DFT results

* MoNb [Cmmm]: AM05 (remark: doubtful: it includes the strain energy of another functional's geometry) ΔE relative to P2/m -13.29 meV per atom
* Al2RhRu [Pm]: WC (remark: doubtful: it includes the strain energy of another functional's geometry) ΔE relative to P2/m -3.40 meV per atom